Computed values

Task: estimate the hybrid DFT (HSE06) result for the (10-10) surface plane of hexagonal GaNi2Y (space group P63/mmc, no. 194) (10.6 Å thick film).
Answer: work function 3.5 eV

Task: estimate the optB86b-vdW result for the (1 0 1) surface plane of tetragonal CaMnSb2 (space group P4/nmm, no. 129) (11.9 Å thick film) (remark: not the ground state).
Answer: work function 4.3 eV

Task: estimate the DFT (PBEsol) result for the (1 0 1) surface plane of tetragonal Mo6W (space group I4/mmm, no. 139) (9.3 Å thick film).
Answer: work function 3.9 eV

Task: estimate the SOGGA result for a slab cut parallel to the (001) plane of Ir6Mg5Ti (parent-cubic {110} orientation, thickness of about 13 Å, with replacement of the outermost magnesium by zinc).
Answer: work function 4.4 eV

Task: estimate the hybrid DFT (HSE06) result for the (1 0 0) surface plane of tetragonal Cu8Se (space group I4/mmm, no. 139) (7.8 Å thick film) (remark: doubtful: the cells may differ in a second way, such as a distortion that only some of them made, so their differences needn't come from the stated change).
Answer: work function 4.9 eV

Q: What does DFT (PBEsol) give for a slab cut parallel to the (100) plane of Ru2Si2Yb (thickness ≈ 8 Å, Co substituted for the outermost Ru)?
A: The work function is 4.3 eV.

Task: estimate the DFT (r2SCAN) result for the (010) surface of Hf2TiCrC4 (space group C2/m) (7.8 Å film) (remark: doubtful).
Answer: work function 3.6 eV

Task: estimate the DFT (r2SCAN) result for the (1 0 0) surface plane of orthorhombic LaNNi2Sb (space group Cmcm, no. 63) (3.8 Å thick film).
Answer: work function 3.1 eV

Q: What does r2SCAN+SOC give for the (1 1 0) surface plane of monoclinic BaCaZn (space group C2/m, no. 12) (8.5 Å thick film)?
A: The work function is 2.2 eV.

Q: What does hybrid DFT (HSE06) give for the (0 0 1) surface plane of monoclinic Hf2N3Ti2 (space group C2/m, no. 12) (15.2 Å thick film)?
A: The work function is 3.4 eV.

Task: estimate the DFT-LDA result for the (1 1 0) surface plane of tetragonal Ag4Al (space group I4/m, no. 87) (9.0 Å thick film).
Answer: work function 4.2 eV

Q: What does r2SCAN+SOC give for the (001) surface of BaCa (space group P4/nmm) (9.0 Å film)?
A: The work function is 2.2 eV.

Q: What does WC give for the (1 0 0) surface plane of orthorhombic Ca2Cu3O5 (space group Cmmm, no. 65) (3.8 Å thick film) (remark: doubtful)?
A: The work function is 4.7 eV.

Task: estimate the HSEsol result for the (1 1 0) surface plane of tetragonal Cr2W3 (space group P4/mmm, no. 123) (8.6 Å thick film).
Answer: work function 5.0 eV

Q: What does DFT (PBEsol) give for the (0 0 1) surface plane of monoclinic Au2Ga4Sc3 (space group C2/m, no. 12) (7.3 Å thick film)?
A: The work function is 4.2 eV.

Task: estimate the DFT (PBEsol) result for the (1 1 0) surface plane of orthorhombic AsCoMg (space group Pnma, no. 62) (10.1 Å thick film).
Answer: work function 4.1 eV

Q: What does hybrid DFT (HSE06) give for the (0 0 1) surface plane of monoclinic IrPZr2 (space group P21/m, no. 11) (14.1 Å thick film)?
A: The work function is 2.2 eV.

Task: estimate the r2SCAN+SOC result for the (111) surface of SrTl3 (space group Pm-3m) (8.4 Å film).
Answer: work function 3.2 eV

Q: What does TM give for a slab cut parallel to the (001) plane of Ge3Te4 (thickness ≈ 12 Å)?
A: The work function is 4.7 eV.

Task: estimate the hybrid DFT (HSE06) result for the (10-10) surface of V2W (space group P63/mmc) (12.7 Å film).
Answer: work function 4.6 eV

Task: estimate the N12 result for a substitutional Y impurity at the Hf site (Y(Hf)) (site 2 of 3) in a sheet of Hf3S4Se4Ti (on 1 of 9 sublattice sites) (remark: doubtful).
Answer: work function 5.9 eV

Task: estimate the hybrid DFT (HSE06) result for the (1 1 0) surface plane of tetragonal Mo4NbW5 (space group P4/mmm, no. 123) (4.5 Å thick film).
Answer: work function 4.6 eV

Task: estimate the DFT (r2SCAN) result for the (10-10) surface of BaRhPt2Ga4 (space group R-3m) (4.9 Å film).
Answer: work function 4.0 eV

Q: What does TM give for the (11-20) surface of SrNiCu2 (space group R-3m) (4.1 Å film)?
A: The work function is 3.8 eV.

Task: estimate the DFT (PBEsol) result for the (10-10) surface plane of beta-CNb2 (space group P-31m, no. 162) (10.9 Å thick film).
Answer: work function 3.7 eV

Q: What does hybrid DFT (HSE06) give for the (0 0 1) surface plane of orthorhombic AuIn (space group Cmcm, no. 63) (8.5 Å thick film)?
A: The work function is 4.3 eV.

Q: What does hybrid DFT (HSE06) give for a slab cut parallel to the (110) plane of AlCo2Ru (thickness ≈ 8 Å) (remark: doubtful)?
A: The work function is 4.9 eV.

Task: estimate the DFT (PBEsol) result for the (0 0 1) surface plane of orthorhombic CuTeY2 (space group Cmcm, no. 63) (8.7 Å thick film).
Answer: work function 3.3 eV

Q: What does r2SCAN+D3(BJ)+SOC give for the (11-20) surface plane of rhombohedral In2Mg2SrZn2 (space group R-3m, no. 166) (11.5 Å thick film)?
A: The work function is 3.8 eV.

Q: What does DFT-LDA give for the (11-20) surface plane of hexagonal C2GeV4Zn (space group P-6m2, no. 187) (4.4 Å thick film)?
A: The work function is 4.0 eV.

Q: What does vdW-DF give for a slab cut parallel to the (110) plane of In3Zr5 (approximately 8 Å in thickness, {101}-oriented in the parent tetragonal frame, tin in place of the outermost indium)?
A: The work function is 3.7 eV.

Task: estimate the hybrid DFT (HSE06) result for the (1 0 1) surface plane of tetragonal Ge2LaNi4 (space group I4/mcm, no. 140) (13.1 Å thick film).
Answer: work function 3.5 eV